{"formula": "hydroxylated wurtzite ZnO(0001) facet with bridging OH groups at a density of 5.6 per square nanometre", "case": "reaction O-H* + SiCl4 → O-SiCl3* + HCl (first ligand exchange), in-plane supercell area of 1.08 nm²", "xc": "r2SCAN+rVV10", "remark": "the polar slab has an unscreened field; the saddle covers only part of the step", "surface-normal dipole of the simulation cell at the TS minus that of the surface before reaction (positive outwards) [e Å]": -1.08}
{"formula": "aqueous oxidation of the Si-Ge bond of Si(OH)2-Ge on an edge of a ten-atom cage cut from silicon and capped with H, as on a (100) face, with Si elsewhere (a cluster model of SiGe) by peracetic acid", "case": "extra explicit H2O: 3, etchant: 1 mol/L, reaction type: multistep oxidation", "xc": "ωB97M-V/C-PCM//B3LYP-D4", "remark": "this method missed its lab check; ωB97M-V's barriers for Ge and SiGe are far above those from measured etch rates", "activation free energy at 25 °C (largest rise from the reactants or any earlier minimum) [kJ/mol]": 80.7, "log10(k_Eyring/s⁻¹) per bond at 25 °C with 1 mol/L etchant": -1.3}
{"formula": "bare GaN(10-10)", "case": "C atom (in C6H16NSi; bonded to H, 2 C and N; one of 2 alike) of reacted SiH3(NiPr2) (split into C6H16NSi (on Ga and N) and H (on Ga)), coverage 1.01 per nm²", "xc": "r2SCAN on r2SCAN+rVV10 geometries", "remark": "other products may be lower", "ground-state q_Bader(C) [e]": 0.33, "final-state partial charge on C from Bader analysis, including the charge of the core hole [e]": -0.75, "number of electrons gained by the adsorbate on core-hole formation from Bader analysis, which overestimates the charge transfer": 0.18, "highest minus lowest initial-state C 1s core-level shift (CLS) among like atoms [eV]": 0.13}
{"formula": "beta-silicon nitride", "sg": "P6_3/m, No. 176", "case": "point defect Ag(i), charge -2, spin 1/2, about Cs symmetry, nucleus: N with 3 Si at 1.67 to 1.74 Å, 3.98 Å from the atom with the most spin", "xc": "HSE06 hybrid DFT", "remark": "this charge is never the stable one", "Np↑ − Np↓ in the atom's PAW sphere [electrons]": 0.006}